B₄NbV₂ (Immm) by PET-OMat-S (machine-learned potential) -> shear modulus (Hill average) 212.2 GPa, Young's modulus (Hill average) 500.7 GPa, Poisson's ratio (Hill average) 0.180, longitudinal speed of sound in a polycrystal 9.437 km/s, transverse speed of sound in a polycrystal 5.897 km/s, elastic Debye temperature 921.3 K